DFT results

Crystal; Space group; Theory; Lowest optical phonon frequency at Γ (imaginary shown as negative) [cm^-1]; Electron-phonon mass enhancement parameter λ; Electron MFP at room temperature [nm]
HfCu₃S₄; P-43m, #215; DFT-PBEsol; 80.51; 0.446; 2.410